Calculated properties

amorphous In-Ga-Zn-O (In:Ga:Zn = 3:1:1), Ga atom (with a share of the trapped electrons; neighbours O at 1.78, 1.92 and 2.02 Å; nearest metal Ga at 2.34 Å; 3.4 Å from the defect) at interstitial H (charge -1; as a hydroxyl; nearest metals Ga at 2.5 Å, In at 2.7 Å, In at 3.0 Å, In at 3.0 Å and In at 3.3 Å)
functional: HSE06 on r2SCAN geometries
remark: such values missed their lab check; a learned potential made the glass; it may ionize in a larger cell; metals trap two of the electrons, and in HSE06 such forms are almost never as stable as charge +1; includes a lasting rearrangement of the glass
quadrupole coupling C_Q of ⁷¹Ga: -40.8 MHz
field-gradient asymmetry η: 0.47

amorphous In-Ga-Zn-O (In:Ga:Zn = 2:2:1), Ga atom (bonded to 5 O; 4.00 Å from the defect) at interstitial H (charge +1; as a hydroxyl; nearest metals Zn at 2.4 Å, In at 2.4 Å, Zn at 2.6 Å, Ga at 2.7 Å and Zn at 2.9 Å)
functional: HSE06 on r2SCAN geometries
remark: such values missed their lab check; a learned potential made the glass
quadrupole coupling C_Q of ⁷¹Ga: 8.8 MHz

amorphous InGaZnO4 (cooled at 3 K/ps), Ga atom (bonded to 4 O; 3.90 Å from the defect) at interstitial H (charge -1; as a hydroxyl; nearest metals Zn at 2.5 Å, Zn at 2.6 Å, Ga at 2.7 Å, Zn at 2.8 Å and Ga at 3.2 Å)
functional: LAK on r2SCAN geometries
remark: such values missed their lab check; a learned potential made the glass; metals trap two of the electrons, and in HSE06 such forms are almost never as stable as charge +1; includes a lasting rearrangement of the glass
quadrupole coupling C_Q of ⁷¹Ga: 16.2 MHz

amorphous In-Ga-Zn oxide (In:Ga:Zn = 1:2:1), Ga atom (bonded to 4 O at 1.82 to 1.85 Å), defect-free, quenched sample 2
functional: r²SCAN
remark: such values missed their lab check; a learned potential made the glass
quadrupole coupling C_Q of ⁷¹Ga: -5.6 MHz
field-gradient asymmetry η: 0.82

amorphous In-Ga-Zn-O (In:Ga:Zn = 4:2:3), Ga atom (bonded to 4 O at 1.83 to 1.89 Å), pristine structure from quench run 2
functional: r2SCAN with semicore states
remark: such values missed their lab check; a learned potential made the glass
quadrupole coupling C_Q of ⁷¹Ga: -16.9 MHz

amorphous InGaO_x (In/Ga = 2/1), Ga atom (bonded to 5 O; 2.06 Å from the defect) at an O vacancy holding one H (charge +1; as H on metal; the missing O was bonded to 1 In and 2 Ga; nearest metals Ga at 2.1 Å, Ga at 2.5 Å, In at 3.1 Å, Ga at 3.2 Å and Ga at 3.6 Å)
functional: HSE06 on r2SCAN geometries
remark: such values missed their lab check; a learned potential made the glass; the sign means little, as η is near 1
quadrupole coupling C_Q of ⁷¹Ga: -10.1 MHz

amorphous In-Ga-Zn-O (In:Ga:Zn = 5:1:6), Ga atom (bonded to 4 O; 2.67 Å from the defect) at an O vacancy (charge +2; the missing O was bonded to 1 In, 1 Ga and 1 Zn; nearest metals Zn at 2.4 Å, Ga at 2.7 Å, In at 2.8 Å, Zn at 3.2 Å and Zn at 3.3 Å)
functional: HSE06 on r2SCAN geometries
remark: such values missed their lab check; a learned potential made the glass
quadrupole coupling C_Q of ⁷¹Ga: 33.4 MHz

amorphous In-Ga-Zn-O (In:Ga:Zn = 1:3:2), Ga atom (bonded to 5 O at 1.85 to 2.19 Å), pristine structure from quench run 1
functional: r2SCAN with semicore states
remark: such values missed their lab check; a learned potential made the glass
quadrupole coupling C_Q of ⁷¹Ga: -16.0 MHz

amorphous In-Ga-Zn-O (In:Ga:Zn = 2:1:1), Ga atom (bonded to 4 O; 3.12 Å from the defect) at interstitial H (charge -1; as H on metal; nearest metals Ga at 1.7 Å, Ga at 1.7 Å, Ga at 2.8 Å, Ga at 3.1 Å and Zn at 3.3 Å)
functional: LAK on r2SCAN geometries
remark: such values missed their lab check; a learned potential made the glass; usually not the lowest form at this charge; the sign means little, as η is near 1
quadrupole coupling C_Q of ⁷¹Ga: 17.7 MHz

amorphous In-Ga-Zn-O (In:Ga:Zn = 1:1:4), Ga atom (bonded to 4 O at 1.83 to 1.87 Å), pristine structure from quench run 3
functional: LAK on r2SCAN geometries
remark: such values missed their lab check; a learned potential made the glass
quadrupole coupling C_Q of ⁷¹Ga: -9.1 MHz

am-Ga₂O₃, Ga atom (bonded to 5 O; 3.80 Å from the defect) at an O vacancy holding one H (charge -1; as H on metal; the missing O was bonded to 3 Ga; nearest metals Ga at 1.5 Å, Ga at 1.7 Å, Ga at 2.2 Å, Ga at 2.9 Å and Ga at 3.4 Å)
functional: LAK on r2SCAN geometries
remark: such values missed their lab check; a learned potential made the glass; metals trap two of the electrons, and in HSE06 such forms are almost never as stable as charge +1; includes a lasting rearrangement of the glass
quadrupole coupling C_Q of ⁷¹Ga: 17.1 MHz

amorphous InGaO_x (In/Ga = 1/5), Ga atom (bonded to 4 O; 3.94 Å from the defect) at interstitial H (charge -1; as H on metal; nearest metals Ga at 1.6 Å, In at 2.5 Å, Ga at 3.0 Å, Ga at 3.2 Å and Ga at 3.5 Å)
functional: LAK on r2SCAN geometries
remark: such values missed their lab check; a learned potential made the glass; usually not the lowest form at this charge; the sign means little, as η is near 1
quadrupole coupling C_Q of ⁷¹Ga: 14.5 MHz

amorphous In-Ga-Zn-O (In:Ga:Zn = 10:1:1), Ga atom (bonded to 4 O; 3.94 Å from the defect) at interstitial H (charge +1; as a hydroxyl; nearest metals In at 2.5 Å, In at 2.7 Å, Ga at 2.7 Å, In at 2.8 Å and In at 2.9 Å)
functional: r²SCAN
remark: such values missed their lab check; a learned potential made the glass; includes a lasting rearrangement of the glass
quadrupole coupling C_Q of ⁷¹Ga: -11.6 MHz
field-gradient asymmetry η: 0.31

amorphous In-Ga-Zn-O (In:Ga:Zn = 3:1:2), Ga atom (bonded to 4 O; to 5 O without the defect; 3.07 Å from the defect) at an O vacancy holding two H (charge 0; as two H on metals; the missing O was bonded to 2 In and 1 Ga; nearest metals In at 1.8 Å, Ga at 2.1 Å, In at 2.4 Å, Ga at 3.1 Å and Zn at 3.4 Å)
functional: LAK on r2SCAN geometries
remark: such values missed their lab check; a learned potential made the glass; includes a lasting rearrangement of the glass
quadrupole coupling C_Q of ⁷¹Ga: 18.6 MHz

amorphous GaZnO_x (Ga/Zn = 1/1), Ga atom (bonded to 5 O at 1.86 to 1.97 Å), pristine structure from quench run 1
functional: LAK on r2SCAN geometries
remark: such values missed their lab check; a learned potential made the glass
quadrupole coupling C_Q of ⁷¹Ga: 13.4 MHz

amorphous InGaO_x (In/Ga = 1/1), Ga atom (bonded to 5 O; to 4 O without the defect; 3.49 Å from the defect) at interstitial H (charge -1; as H on metal; nearest metals In at 1.7 Å, In at 2.0 Å, Ga at 3.2 Å, Ga at 3.5 Å and In at 3.5 Å)
functional: LAK on r2SCAN geometries
remark: such values missed their lab check; a learned potential made the glass; usually not the lowest form at this charge; includes a lasting rearrangement of the glass
quadrupole coupling C_Q of ⁷¹Ga: -9.1 MHz

amorphous In-Ga-Zn oxide (In:Ga:Zn = 1:3:6), Ga atom (bonded to 4 O; 3.05 Å from the defect) at an O vacancy (charge 0; the missing O was bonded to 1 Ga and 3 Zn; nearest metals Zn at 2.1 Å, Zn at 2.1 Å, Zn at 2.5 Å, Ga at 2.6 Å and Ga at 3.1 Å)
functional: r²SCAN
remark: such values missed their lab check; a learned potential made the glass
quadrupole coupling C_Q of ⁷¹Ga: 23.8 MHz
field-gradient asymmetry η: 0.42

amorphous In-Ga-Zn-O (In:Ga:Zn = 1:4:1), Ga atom (bonded to 4 O; 3.44 Å from the defect) at an O vacancy holding one H (charge -1; as H on metal; the missing O was bonded to 1 In and 2 Ga; nearest metals Ga at 1.5 Å, In at 1.6 Å, Ga at 2.3 Å, Ga at 3.3 Å and Zn at 3.6 Å)
functional: LAK on r2SCAN geometries
remark: such values missed their lab check; a learned potential made the glass; metals trap two of the electrons, and in HSE06 such forms are almost never as stable as charge +1; the sign means little, as η is near 1
quadrupole coupling C_Q of ⁷¹Ga: 4.3 MHz

amorphous In-Ga-Zn oxide (In:Ga:Zn = 1:1:2), Ga atom (bonded to 4 O; 3.99 Å from the defect) at interstitial H (charge -1; as H on metal; nearest metals Zn at 1.6 Å, Zn at 1.9 Å, Zn at 2.6 Å, Ga at 2.8 Å and Zn at 3.2 Å)
functional: HSE06 on r2SCAN geometries
remark: such values missed their lab check; a learned potential made the glass; usually not the lowest form at this charge; the sign means little, as η is near 1
quadrupole coupling C_Q of ⁷¹Ga: 11.2 MHz

amorphous Ga-Zn oxide (Ga:Zn = 2:1), Ga atom (bonded to 4 O; to 5 O without the defect; 1.90 Å from the defect) at an O vacancy (charge +2; the missing O was bonded to 1 Ga and 2 Zn; nearest metals Ga at 1.9 Å, Zn at 2.9 Å, Ga at 2.9 Å, Zn at 3.0 Å and Zn at 3.1 Å)
functional: r²SCAN
remark: such values missed their lab check; a learned potential made the glass
quadrupole coupling C_Q of ⁷¹Ga: 40.2 MHz
field-gradient asymmetry η: 0.23

amorphous In-Ga-Zn oxide (In:Ga:Zn = 2:1:3), Ga atom (with a share of the trapped electrons; neighbours O at 1.86, 1.90 and 1.98 Å; nearest metal In at 2.62 Å; 3.84 Å from the defect) at interstitial H (charge -1; as a hydroxyl; nearest metals Zn at 2.4 Å, Zn at 2.5 Å, In at 2.6 Å, In at 2.6 Å and In at 2.7 Å)
functional: LAK on r2SCAN geometries
remark: such values missed their lab check; a learned potential made the glass; metals trap two of the electrons, and in HSE06 such forms are almost never as stable as charge +1; includes a lasting rearrangement of the glass
quadrupole coupling C_Q of ⁷¹Ga: 28.1 MHz
field-gradient asymmetry η: 0.28